Computed values

Formula & System & Functional & Remark & Result \\
\hline
a-In–Ga–Zn–O with cation ratio In:Ga:Zn = 1:2:1 & In atom (bonded to 6 O at 2.07 to 2.44 Å), pristine structure from quench run 8 & LAK on r²SCAN geometries & such values missed their lab check, which had only other elements; a learned potential made the glass; the sign means little, as η is near 1 & ¹¹⁵In C_Q -126 MHz \\
SiO2 on Si(001) (model 3) & Si dangling bond (backed by three Si, a centre of the Pb family) near the interface, 0.9 Å into the Si from interface 1, total charge 0, reaction: Si-H + H2O → Si-OH + H2 & r2SCAN & one path at one site in one model; the reactants have a lower arrangement; not checked against measurements & activation barrier in the forward direction 1.27 eV; reaction energy -0.52 eV \\